First-principles data

With r²SCAN+rVV10, we obtain for CoNiP2S6 (space group C2, monoclinic) a NN P–S separation of 2.04 angstrom, a NN Ni–S separation of 2.44 angstrom and a NN Co–S separation of 2.48 angstrom.